Calculated properties

hybrid DFT (HSE06) predicts that a Se(O) center (site 1 of 2) in CdTlN3O6 (R3) (x_Se = 16.7%) has a calculated widest gap near the Fermi level of 2.370 eV and a calculated gap between filled and empty levels of 2.370 eV. hybrid DFT (HSE06) predicts that Sn substituting for Ga (next to 3 As and 1 P) in Ga3AlPAs3 (Pmm2) (1 in 12) has a calculated widest gap near the Fermi level of 1.423 eV and a calculated gap between filled and empty levels of 0.000 eV. HISS predicts that a neutral Mn(Mg) center in a sheet of Mg2MnCl6 (supercell of 27 atoms) has a calculated widest gap near the Fermi level of 6.084 eV, a calculated gap between filled and empty levels of 6.084 eV, a net spin moment of the cell of 20 μB and a largest spin moment on one atom of 4.651 μB. hybrid DFT (HSE06) gives H4MnPO5F (P-1) a calculated widest gap near the Fermi level of 5.102 eV, a calculated gap between filled and empty levels of 5.102 eV and a largest spin moment on one atom of 4.627 μB.